## clean (0001) surface of ruthenium, reaction [C2H3O2]* + Ru(C6H6)(chd) → [C2H3O2]Ru(C6H6)* + chd (Ru(C6H6)(chd) = (benzene)(1,3-cyclohexadiene)ruthenium) at a full inhibitor layer of acetic acid (bound by AcOH → C2H3O2* + ½ H2; 7.6 per nm²), less one molecule per cell,, surface cell area 1.57 nm², p = 10 Pa
transition-state theory on optB88-vdW//r2SCAN+rVV10 results
remark: not checked against measurements; from a constrained structure, not a true saddle; with estimated vibrations
log₁₀ of the net reaction rate per surface site (s⁻¹) at 150 °C, side reactions ignored: -26.7
log₁₀ of the net reaction rate per surface site (s⁻¹) at 250 °C, side reactions ignored: -21.3
log₁₀ of the net reaction rate per surface site (s⁻¹) at 350 °C, side reactions ignored: -17.6

## clean (110) surface of molybdenum, reaction Si(nBu)(OH)3 → C4H11O3Si* + H* (by O-H scission; Si(nBu)(OH)3 = butyltrihydroxysilane), surface cell area 1.12 nm², p = 10 Pa
transition-state theory on r2SCAN+rVV10 results
remark: this method missed its lab check on sticking probabilities; with estimated vibrations
log₁₀ of the net reaction rate per surface site (s⁻¹) at 150 °C, side reactions ignored: 4.3
log₁₀ of the net reaction rate per surface site (s⁻¹) at 250 °C, side reactions ignored: 4.3
log₁₀ of the net reaction rate per surface site (s⁻¹) at 350 °C, side reactions ignored: 4.3
log₁₀ of the net reaction rate per surface site (s⁻¹) at 450 °C, side reactions ignored: 4.2

## amorphous SiO2 with 4.1 OH per nm², reaction O-H* + AlEt3 → O-AlEt2* + C2H6 (AlEt3 = triethylaluminium) at a full inhibitor layer of (dimethylamino)trimethylsilane (bound by SiMe3(NMe2) + H* → SiC3H9* + C2H7N; 2.8 per nm²), less one molecule per cell,, 1.45 nm² cell, gas at 10 Pa
transition-state theory on r2SCAN+rVV10 results
remark: not checked against measurements; one patch of a glass that a learned potential made; the slab has a lower form; with estimated vibrations
log₁₀ of the net reaction rate per surface site (s⁻¹) at 150 °C, side reactions ignored: 2.7
log₁₀ of the net reaction rate per surface site (s⁻¹) at 250 °C, side reactions ignored: 1.7
log₁₀ of the net reaction rate per surface site (s⁻¹) at 350 °C, side reactions ignored: 1.1

## amorphous Si3N4 with surface densities of 4.3 NH2 and 4.3 NH per nm², reaction [C3H4F3S]* + MoO2Cl2 → Cl* + [C3H4F3S]MoO2Cl at a full inhibitor layer of CF3C2H4SH (bound by CF3C2H4SH + NH2* → C3H4SF3* + NH3; 3.4 per nm²), less one molecule per cell,, surface cell area 1.16 nm², p = 10 Pa
transition-state theory on HSE06-D3(BJ)//r2SCAN+rVV10 results
remark: not checked against measurements; a higher saddle may lie on the way; a lower path may exist; an unconfirmed saddle; its edge-sharing tetrahedra may be unusually reactive; one patch of a glass that a learned potential made; the by-product is still bonded; the reference layer relaxed to a lower form; the slab has a lower form; with estimated vibrations
log₁₀ of the net reaction rate per surface site (s⁻¹) at 250 °C, side reactions ignored: -6.3
log₁₀ of the net reaction rate per surface site (s⁻¹) at 400 °C, side reactions ignored: -5.1
log₁₀ of the net reaction rate per surface site (s⁻¹) at 550 °C, side reactions ignored: -4.4